First-principles data

amorphous SiO2 with 4.1 OH per nm², O atom (in a molecule with no bond to the surface; bonded to C; one of 3 alike) of intact adsorbed tricarbonyl(1,3-cyclohexadiene)ruthenium, coverage 0.69 per nm² by r2SCAN ΔSCF on r2SCAN+rVV10 geometries (remark: not checked against measurements; one small patch, and a learned potential made the glass; the surface is metastable, as it has a lower form) -> core-level O 1s binding-energy shift (relative to O bonded to C in gaseous Ru(chd)(CO)3) -0.44 eV, initial-state part of the O 1s shift (relative to O bonded to C in gaseous Ru(chd)(CO)3) 0.36 eV, final-state (screening) part of the O 1s shift (relative to O bonded to C in gaseous Ru(chd)(CO)3) -0.80 eV
gas-phase reaction Al(N(CH3)2)Br2 → Al(CH3NCH2)Br2 + H by optB88-vdW//PBE0-D3(BJ) (remark: not checked against measurements) -> reaction enthalpy at 298 K 371.5 kJ/mol
4H-SiC (space group P63mc), substitutional Fe impurity at the C site, polytype 4H, neutral defect, Fe relaxed away from the quasi-cubic C position, resembling a vacancy–interstitial pair by r2SCAN -> distance from Fe to Si (the 3 nearest Si among the neighbors of Fe and of its starting site) 2.05 Å, stretching force constant between Fe and Si (the 3 nearest Si among the neighbors of Fe and of its starting site) 16.0 eV/Å², distance from Fe to C (the nearest C among the neighbors of Fe and of its starting site) 2.25 Å, stretching force constant between Fe and C (the nearest C among the neighbors of Fe and of its starting site) 2.7 eV/Å², distance from Fe to C (the 2nd to 3rd nearest C among the neighbors of Fe and of its starting site) 2.27 Å, stretching force constant between Fe and C (the 2nd to 3rd nearest C among the neighbors of Fe and of its starting site) 2.4 eV/Å²
YAG (Y3Al5O12) (space group Ia-3d), substitutional W impurity at the Y site by HSE06 -> distance from the W atom to its nearest neighbour, O (charge 0) 2.24 Å, displacement of the W atom from the lattice site (charge 0) 0.00 Å, distance from the W atom to its nearest neighbour, O (charge -1) 2.26 Å, displacement of the W atom from the lattice site (charge -1) 0.16 Å
monoclinic ZrO2, substitutional Se impurity at the O site, ground-state structure at each charge state q by HSE06 (remark: not checked against measurements) -> relaxation volume (charge 0) 6.2 Å³, slope of the formation energy with tensile biaxial strain in the (001) plane (charge 0) -347 meV/%, slope of the formation energy with tensile strain under uniaxial stress along [100] (charge 0) -20 meV/%
bare (110) face of NiAl, Al atom (bonded to O and 2 C, and to Ni of the surface) of intact adsorbed AlMe2(OiPr), adsorbed at a surface density of 1.08 × 10¹⁴ per cm² by PBEsol ΔSCF on r2SCAN+rVV10 geometries (remark: its lab check passed, but had no case like this) -> core-level Al 2p3/2 binding-energy shift (relative to the substrate's own line) -0.02 eV
amorphous Si2N2O surface with 1.7 NH2/nm², 3.4 OH/nm² and 3.4 NH/nm², etch step (*N)(*O)2Si(NH2) + HF(g) + H2O(g) → (*N)(*O)2SiF + H2O(g) + NH3(g) (HF replacing NH2, with H2O as the proton's relay), at the Si atom initially bonded to two O (1.63, 1.64 Å) and two N (1.71, 1.72 Å), 1.71 Å bond cleaved, 1.18 nm² surface cell by r2SCAN+rVV10 (remark: one patch of a glass that a learned potential made; one site of one small amorphous model; the surface is metastable, as it has a lower form) -> highest occupied level of the slab (before the step, relative to vacuum) -5.58 eV, lowest unoccupied level of the slab (before the step, relative to vacuum) -1.15 eV
Sc2Rh5GaB2 (space group P4/mbm), after r2SCAN structural relaxation by PBEsol + Boltzmann transport with a constant mean free path (remark: not checked against measurements) -> transverse orbital magnetoresistance Δρ/ρ (averaged over three axes, with field times mean free path at 100 T nm) 3.0 %, transverse orbital magnetoresistance Δρ/ρ (averaged over three axes, with field times mean free path at 1000 T nm) 70 %, longitudinal orbital magnetoresistance Δρ/ρ (averaged over three axes, with field times mean free path at 100 T nm) 1.6 %, longitudinal orbital magnetoresistance Δρ/ρ (averaged over three axes, with field times mean free path at 1000 T nm) 34 %
clean Ru(0001), surface Ru atom (bonded to 9 Ru, and to Br of the adsorbate; level with the adsorbate-free surface's top heavy atom) beside intact adsorbed HBr, adsorbed at a surface density of 0.99 × 10¹⁴ per cm² by r2SCAN+rVV10 (remark: at best metastable, as a reacted form is lower) -> shortest bond length Ru-Ru 2.60 Å, longest bond length Ru-Ru 2.73 Å, bond length Ru-Br (to the adsorbate) 2.63 Å
tetragonal (P42/nmc) ZrO2 co-doped with 3.12 at.% Ca and 6.25 at.% Ta (cation basis), cell and ions relaxed to zero stress, single Zr29Ta2CaO64 SQS cell by r2SCAN+rVV10 -> effective coordination number of O 3.3, mean bond length of O 2.145 Å
CH3N(CH3)CH2CNCH3(a) → CH3NCCH2(a) + N(CH3)2(a) at the Si-terminated CoSi2(111) surface by rev-vdW-DF2 (remark: not checked against measurements) -> reaction energy (each species adsorbed separately) -0.37 eV
Ne–Sc pair (neutral atoms, isolated), lowest state found, E(AB) − E(A) − E(B) by scalar-relativistic CCSD(T) (remark: not checked against measurements) -> interaction energy (2.6 Å apart) 0.249 eV, interaction energy (2.8 Å apart) 0.171 eV, interaction energy (3 Å apart) 0.115 eV, interaction energy (3.25 Å apart) 0.066 eV
gaseous WO2 by ωB97M-V//ωB97X-D3(BJ) (remark: spin-contaminated) -> energy of the triplet relative to the singlet 17.9 kJ/mol
non-crystalline InGaZnO4, O atom (bonded to 1 In, 1 Ga and 2 Zn; 3.55 Å from the defect) at interstitial H (charge -1; as a hydroxyl; nearest metals Ga at 2.5 Å, Ga at 2.5 Å, Ga at 2.8 Å, Ga at 2.9 Å and In at 3.0 Å) by r2SCAN (remark: not checked against measurements; a learned potential made the glass; metals trap two of the electrons, and in HSE06 such forms are almost never as stable as charge +1; includes a lasting rearrangement of the glass; without the cell's charged background, about 0.2 eV higher per unit of positive charge; with the core hole its sign may differ) -> initial-state O 1s binding-energy shift (relative to its element's mean in the defect-free film) 0.24 eV, initial-state O 1s binding-energy shift (relative to the same atom without the defect) -0.24 eV
polar o-HfO2 with 3.12% of the cations replaced by Ba and 1.56% of the O sites left vacant as compensation, single-domain (111) epitaxial film at -1% in-plane biaxial strain, single Hf31BaO63 SQS, 1 ∥ long axis, 3 ∥ polarization defined relative to the fluorite phase by r2SCAN+rVV10 (remark: not checked against measurements) -> elastic constant C11 415 GPa, elastic constant C22 385 GPa, elastic constant C33 381 GPa, elastic constant C23 127 GPa, elastic constant C13 125 GPa, elastic constant C12 159 GPa
stack of α-In2Se3-type Ga2Se3 (fourfold side down), α-In2Se3-type Ga2Se3 (fourfold side up) and α-In2Se3-type Ga2Se3 (fourfold side up) (bottom to top) in AbBcA BaCcB CbAaC stacking, stacking sequence read from the bottom up, capital letters denote anions by r2SCAN+rVV10 (remark: not checked against measurements) -> mean electrostatic potential at layer 2's atoms minus layer 1's (from the bottom) 34.8 mV, electron transfer upward from layer 1 to layer 2 -0.82 ×10¹² cm⁻², mean electrostatic potential at layer 3's atoms minus layer 2's (from the bottom) 1204.9 mV, electron transfer upward from layer 2 to layer 3 2.02 ×10¹² cm⁻²